HSE06 gives oxygen-vacancy–hydrogen complex near the interface of an amorphous SiO$_{2}$ film on amorphous InGaZnO$_{4}$ (a-InGaZnO$_{4}$ side of interface 1, d = 0.8 Å) (remark: one site in one model; the passivant doesn't stay bonded at the defect) a net spin moment (charge state +1) of 0.00 μB, a length of the H atom's shortest bond, to O (charge state +1) of 0.980 Å and an intrinsic atomic orbital (IAO) charge of the H atom (charge state +1) of 0.39 e. CCSD(T)//ωB97X-D3(BJ) predicts that the gas-phase dissociative electron attachment e⁻ + phenol → Ph⁻ + OH (remark: not checked against measurements) has a thermochemical threshold energy at 0 K of 3.61 eV. HSE06-D3//r2SCAN+rVV10 gives N$_{2}$O on the rutile TiO$_{2}$ (110) surface, bare (intact molecule, surface coverage 0.87 nm^-2) (remark: depends on the slab's thickness) an adsorption energy (negative if bound) of -0.49 eV. HSE06 predicts that $\mathrm{W_{i}}$ in β-gallium(III) oxide (space group C2/m) (remark: this charge state isn't settled) has a distance from the W atom to its nearest neighbour, O (charge +6) of 1.77 Å, a distance from the W atom to its nearest neighbour, O (charge +5) of 1.94 Å, a distance from the W atom to its nearest neighbour, O (charge +4) of 1.99 Å, a distance from the W atom to its nearest neighbour, O (charge +3) of 1.99 Å and a distance from the W atom to its nearest neighbour, O (charge +2) of 1.99 Å. scalar-relativistic r2SCAN gives a pair of neutral C and Ar atoms in vacuum (lowest-lying state found, unrestricted orbitals) a net number of unpaired spins (0.35 Å apart) of 0.00, a net number of unpaired spins (0.4 Å apart) of 0.00, a net number of unpaired spins (0.45 Å apart) of 0.00, a net number of unpaired spins (0.5 Å apart) of 0.00, a net number of unpaired spins (0.6 Å apart) of 2 and a net number of unpaired spins (0.7 Å apart) of 2. ωB97M-V//ωB97X-D3(BJ) gives the RuCl3 + O⁺ dissociation channel of isolated RuOCl3⁺ (remark: not checked against measurements) a dissociation energy at 0 K of 7.67 eV. RPBE//rev-vdW-DF2 predicts that Al–acac bond cleavage (Al(acac)* → Al* + acac*) on the Mo(110) facet (acac: acetylacetonate) (remark: DFT didn't follow the whole path) has an activation barrier from the adsorbed reactant of 0.58 eV. HSE06 predicts that regular Al-O bond near the a-Al$_{2}$O$_{3}$/a-InGaZnO$_{4}$ interface (0.3 Å into the amorphous InGaZnO4 from interface 1, total charge 0, reaction: among the atoms of Al-O + HF, a step that breaks In-O, In-O, In-O, In-O, In-O, O-Al and O-H and forms In-F, In-O, In-O, In-O, In-O, O-Al and O-H) (remark: one path at one site in one model; a more direct path may be much lower; may include a change elsewhere in the stack; not checked against measurements) has a forward barrier of 1.81 eV and a reverse barrier of 1.64 eV. r2SCAN+rVV10 gives a single In adatom on α-cristobalite SiO2(101) with 4.9 F per nm² (unreacted on the surface) (remark: this method missed its lab check) a binding energy against the free atom (positive if bound) of 0.29 eV. harmonic transition-state theory on rev-vdW-DF2 gives CH$_{2}$C(CH)OH* dissociation to CH$_{2}$C(CH)O* + H* at the (0001) surface of ruthenium (remark: this method missed its lab check on barriers) a log10 of the forward rate constant in s⁻¹ (200 °C) of 7.4, a log10 of the forward rate constant in s⁻¹ (300 °C) of 8.4, a log10 of the forward rate constant in s⁻¹ (400 °C) of 9.1 and a log10 of the backward rate constant in s⁻¹ (300 °C, per site at unit coverages) of 5.4. HSE06 on r2SCAN geometries predicts that an O atom (bonded to 2 Ga and 1 Zn; 2.28 Å from the defect) at interstitial H (charge +1; as a hydroxyl; nearest metals Ga at 2.4 Å, Ga at 2.4 Å, Ga at 2.9 Å, Ga at 3.1 Å and Ga at 3.7 Å) in amorphous gallium zinc oxide with an atomic Ga:Zn ratio of 1:1 (remark: such values missed their lab check; a learned potential made the glass) has a quadrupole coupling C_Q of ¹⁷O of 4.37 MHz. rev-vdW-DF2 with spin-orbit coupling predicts that a stack of WS2, MoS2 and WS2 (bottom to top) in AbA BcB CaC stacking (sites lettered from the bottom, anions in capitals, strained to a common lattice) (remark: not checked against measurements) has a computed band gap of 1.06 eV. PBEsol predicts that monoclinic (P21/c) Hf0.5Zr0.5O2 with Si on 6.25% of the cation sites (stress-free, one quasi-random Hf15Zr15Si2O64 cell) has a mean static permittivity (at fixed strain) of 18.8, a lowest principal static permittivity (at fixed strain) of 16.2, a middle principal static permittivity (at fixed strain) of 19.0 and a highest principal static permittivity (at fixed strain) of 21.0. RPBE on rescaled r2SCAN geometries gives an unsupported (100) film with a thickness of 1.29 nm, made of nickel monoaluminide (space group Pm$\bar{3}$m) (thickness 9 atomic layers, two Al-terminated surfaces, plus an ordered top-side Cl adlayer, areal density 6.1 at./nm², T = 300 K, I ∥ [010]) (remark: not checked against measurements) a ballistic conductance per width of 14.9 G₀/nm, a ballistic conductance per cross-sectional area of 0.881 ×10¹⁵ S/m², a ratio to the bulk's ballistic conductance per area of 0.912, a ratio to the bulk's conductivity (at the same constant relaxation time) of 0.793 and a ratio to the clean film's ballistic conductance (along the same crystal direction) of 0.921. CCSD(T)//PBE0-D3(BJ) gives the gas-phase reaction TaEt5 + H2S → TaEt4(SH) + C2H6 (remark: not checked against measurements) a reaction enthalpy at 298 K of -133.9 kJ/mol. DD-r2SCAN gives $\mathrm{Mo_{i}}$ in wurtzite gallium(III) nitride (space group P6$_{3}$mc) (energetically preferred configuration in each charge state) (remark: not checked against measurements) a relaxation volume (charge +3, Fermi level at the valence band top) of 18.8 Å³, a relaxation volume (charge +3, Fermi level at the conduction band bottom) of 36.9 Å³, a slope of the formation energy with tensile biaxial strain in the (001) plane (charge +3, Fermi level at the valence band top) of -496 meV/%, a slope of the formation energy with tensile strain under uniaxial stress along [100] (charge +3, Fermi level at the valence band top, minimum over orientations) of -178 meV/% and a slope of the formation energy with tensile strain under uniaxial stress along [100] (charge +3, Fermi level at the valence band top, maximum over orientations) of -161 meV/%.